According to r2SCAN, NaNbO3 [Pc] has a largest coupling of a shear thickness vibration of 73.0 %, a largest transverse coefficient e31,f of a clamped film of 11.99 C/m² and a largest harvesting figure e31,f²/ε of 82.4 GPa.